Within PBEsol + Landauer transport, Al-site Ru in the asymmetrical (1 -4 1)/(-11 -4 5) GB (Σ27, 35.4°) of RuAl with the CsCl structure (energetically preferred among the arrangements tried, N_antisite/A = 7.06 nm⁻²) (remark: the same calculation in r2SCAN missed its lab check on pure metals' clean boundaries; includes any change in the boundary's own structure; without spin, though a magnetic state lies lower) is found to have an added area-specific resistance vs. the undoped boundary of 0.3 fΩ m².
F at the (3 -4 0)/(2 -11 10) Σ75 asymmetric GB (52.2°) of fcc Cu (putative ground state, 2.09 solutes/nm²) was studied in PBEsol + Landauer transport (remark: the same calculation in r2SCAN missed its lab check on pure metals' clean boundaries; includes any change in the boundary's own structure), where its added area-specific resistance vs. the undoped boundary equals 0.134 fΩ m².
interstitial F at the Σ5 (310)[001] symmetric tilt grain boundary in CsCl-type NiAl (1.29 solute atoms per nm²) was studied in PBEsol + Landauer transport (remark: the same calculation in r2SCAN missed its lab check on pure metals' clean boundaries), where its added area-specific resistance vs. the undoped boundary equals 0.083 fΩ m², its areal resistance equals 0.639 fΩ m², its average probability of electron reflection equals 39.1 % and its specific Landauer conductance (per unit area) equals 0.6126 ×10¹⁵ S/m².
Within r2SCAN + Landauer transport, Sc substituting for Al at the asymmetric 35.4° grain boundary (1 -4 1)/(-11 -4 5) (Σ27) in L12 Al3Sc (energetically preferred among the arrangements tried, N_antisite/A = 1.88 nm⁻²) (remark: this method missed its lab check on pure metals' clean boundaries; includes any change in the boundary's own structure) is found to have an added area-specific resistance vs. the undoped boundary of 0.101 fΩ m².
W at the Σ5 (210)[001] symmetric tilt grain boundary in fcc Ir (substituting for Ir, 1.21 solute atoms per nm²) was studied in r2SCAN + Landauer transport (remark: this method missed its lab check on pure metals' clean boundaries; may not be converged), where its added area-specific resistance vs. the undoped boundary equals 0.073 fΩ m², its areal resistance equals 0.528 fΩ m², its average probability of electron reflection equals 52.0 % and its specific Landauer conductance (per unit area) equals 0.9847 ×10¹⁵ S/m².
Within r2SCAN + Landauer transport, Co impurity at the hcp Ru (11-24)[1-100] symmetric tilt GB (on Ru sites, solute coverage 3.1 atoms/nm²) (remark: this method missed its lab check on pure metals' clean boundaries; the functionals differ widely on the added resistance; what a magnetic solute adds depends strongly on the functional; the functionals differ on the solute's moment; may not be converged) is found to have an added area-specific resistance vs. the undoped boundary of 0.054 fΩ m², an areal resistance of 0.797 fΩ m², an average probability of electron reflection of 58.4 % and a specific Landauer conductance (per unit area) of 0.7329 ×10¹⁵ S/m².
Within LAK + Landauer transport, W in bcc Mo (at the Σ3 (110) twist GB) (on Mo sites, solute coverage 2.37 atoms/nm²) (remark: the same calculation in r2SCAN missed its lab check on pure metals' clean boundaries; the solute hardly binds there; the solute's site lies off the boundary plane; may not be converged) is found to have an added area-specific resistance vs. the undoped boundary of 0.009 fΩ m², an areal resistance of 0.800 fΩ m², an average probability of electron reflection of 47.1 % and a specific Landauer conductance (per unit area) of 0.5886 ×10¹⁵ S/m².
Within r2SCAN + Landauer transport, the MnP-type NiSi (011) twin boundary with Al in place of Si (3.01 solute atoms/nm²) (remark: this method missed its lab check on pure metals' clean boundaries; the solute hardly binds there; the solute's site lies off the boundary plane; may not be converged) is found to have an added area-specific resistance vs. the undoped boundary of 0.5 fΩ m², an areal resistance of 2.34 fΩ m², an average probability of electron reflection of 56.8 % and a specific Landauer conductance (per unit area) of 0.2429 ×10¹⁵ S/m².
Within LAK + Landauer transport, the aluminum-containing Σ = 7 (321)[-111] symmetrical tilt boundary in face-centred cubic Rh (on Rh sites, solute coverage 3.7 atoms/nm²) (remark: the same calculation in r2SCAN missed its lab check on pure metals' clean boundaries; the solute changed the boundary's structure; may not be converged) is found to have an added area-specific resistance vs. the undoped boundary of -0.005 fΩ m², an areal resistance of 0.489 fΩ m², an average probability of electron reflection of 53.2 % and a specific Landauer conductance (per unit area) of 1.088 ×10¹⁵ S/m².
Mg substituting for Al at the (101)[010] symmetric tilt grain boundary in θ-CuAl2 (1.08 solute atoms per nm²) was studied in LAK + Landauer transport (remark: the same calculation in r2SCAN missed its lab check on pure metals' clean boundaries; a lower structure of the clean boundary exists; may not be converged), where its added area-specific resistance vs. the undoped boundary equals 0.030 fΩ m², its areal resistance equals 0.706 fΩ m², its average probability of electron reflection equals 40.3 % and its specific Landauer conductance (per unit area) equals 0.5711 ×10¹⁵ S/m².
Within PBEsol + Landauer transport, P substituting for Si at the (131) twin boundary in C54 TiSi2 (2.74 solute atoms per square nanometre, a-axis shortest, c-axis longest) (remark: the same calculation in r2SCAN missed its lab check on pure metals' clean boundaries; may not be converged) is found to have an added area-specific resistance vs. the undoped boundary of -0.060 fΩ m², an areal resistance of 1.86 fΩ m², an average probability of electron reflection of 53.6 % and a specific Landauer conductance (per unit area) of 0.2886 ×10¹⁵ S/m².
Within LAK + Landauer transport, substitutional Cu on Co sites at the Σ11 (113)[1-10] STGB in fluorite CoSi2 (1.07 solute atoms/nm²) (remark: the same calculation in r2SCAN missed its lab check on pure metals' clean boundaries; the solute hardly binds there; the solute's site lies off the boundary plane; may not be converged) is found to have an added area-specific resistance vs. the undoped boundary of -0.18 fΩ m², an areal resistance of 1.88 fΩ m², an average probability of electron reflection of 59.9 % and a specific Landauer conductance (per unit area) of 0.3182 ×10¹⁵ S/m².